{"compound": "ZrSiO4", "space_group": "I41/amd", "system": "N on O's site next to N on O's site, charge -1, spin 1/2, about C1 symmetry, nucleus: Zr with 7 O at 2.13 to 2.30 Å and 1 N at 2.16 Å, 2.16 Å from the atom with the most spin", "method": "hybrid DFT (HSE06)", "remark": "this charge is never the stable one; the isotropic part is numerically unsure by about 3 MHz; the isotropic part lacks core polarization", "a_iso(⁹¹Zr) [MHz]": 14.4}
{"compound": "HfZrO4", "space_group": "Pc", "system": "Al_Hf-Ti_Hf, polar orthorhombic phase, Hf and Zr in alternate (001) planes, charge -2, spin 1/2, about C1 symmetry, nucleus: Zr with 7 O at 2.05 to 2.24 Å, 3.39 Å from the atom with the most spin", "method": "PBEsol on HSE06 geometries", "remark": "hardly checked against measurements for such a metal; the isotropic part is numerically unsure by about 3 MHz; the isotropic part lacks core polarization", "a_iso(⁹¹Zr) [MHz]": -11.0}
{"compound": "monoclinic ZrO2", "space_group": "P21/c", "system": "Ga_Zr-Ti_Zr, charge 0, spin 1/2, about C1 symmetry, nucleus: Zr with 7 O at 2.05 to 2.23 Å, 2.15 Å from the atom with the most spin", "method": "hybrid DFT (HSE06)", "remark": "hardly checked against measurements for such a metal; a lower, rearranged state exists; the isotropic part is numerically unsure by about 3 MHz; the isotropic part lacks core polarization", "a_iso(⁹¹Zr) [MHz]": 11.8}
{"compound": "alpha-quartz SiO2", "space_group": "P3221", "system": "B_Si-Zr_Si, charge 0, spin 1/2, about C1 symmetry, nucleus: Zr with 5 O at 1.91 to 2.84 Å, part of the defect, 2.06 Å from the atom with the most spin", "method": "r²SCAN on HSE06 geometries", "remark": "the isotropic part is numerically unsure by about 3 MHz; the isotropic part lacks core polarization; in a test radical the isotropic part was over 25% off the all-electron value", "a_iso(⁹¹Zr) [MHz]": 0.72}